DFT (PBEsol) gives CaInCuS3 [Cmcm] an effective mass of electrons of 0.58 mₑ.
SCAN predicts that TaRb3Te4 [I-43m] has an effective mass of electrons of 0.82 mₑ.
DFT (r2SCAN) gives HgZn2S3 [P1] an effective mass of electrons of 0.20 mₑ.
hybrid DFT (HSE06) gives ZrCdSi2O7 [C2] an effective mass of electrons of 0.55 mₑ.
DFT (PBEsol) predicts that MoSrBa2O6 [Fm-3m] has an effective mass of electrons of 0.76 mₑ.
DFT (PBEsol) predicts that chalcopyrite GaLiSe2 (on the lattice of LiAlSe2) has an effective mass of electrons of 0.23 mₑ.
SCAN predicts that In2Mg2O5 [P6_3/mmc] has an effective mass of electrons of 0.27 mₑ.
r²SCAN+rVV10 gives C2H6Se2 [P212121] (remark: doubtful) an effective mass of electrons of 1.24 mₑ.